We ran rev-vdW-DF2//r2SCAN+rVV10 on the etch step (*O)3SiCl + H2O(g) → (*O)2SiCl(OH) + *OH (H2O breaking the Si-O back bond) on hydroxylated (101) face of α-cristobalite (SiO₂) bearing 4.9 Q³ silanols per nm² (simulation cell of 1.63 nm²) (remark: r2SCAN+rVV10 missed its lab check on barriers; a higher saddle may lie on the way) and found that its activation barrier (from the adsorbed state) is 1.62 eV, its transition-state energy (relative to the separated reactants) is 1.01 eV and its reverse barrier is 1.04 eV.
We ran optB88-vdW//r2SCAN+rVV10 on the reaction MoF6 → MoF5* + F* on bare Cu(100) (1.01 nm² cell) (remark: r2SCAN+rVV10 missed its lab check on barriers) and found that its activation barrier (from the adsorbed state) is 1.13 eV and its transition-state energy (relative to the separated reactants) is -0.22 eV.